Within BEEF-vdW, orthorhombic Ti$_{12}$Mo$_2$FeNi (space group Cmmm, No. 65) is found to have a density of states within about 0.4 eV of the Fermi level of 1.401 states/eV per atom.